DFT results

According to HSE06 hybrid DFT, a C antisite on the Si site adjacent to Mg at the Si position in 4H-SiC [P6_3mc] (one Si(h) and one Si(k) site, total magnetic moment 2 μB in charge state 0 and 1 μB in charge state -1, metastable configuration for charge -1) (remark: the spin is unsure; such values missed their lab check) has an emission bandwidth at 0 K for electron capture by a center of charge 0 of 0.42 eV and a PL band width W(0 K) for hole capture by the -1 state of 0.31 eV.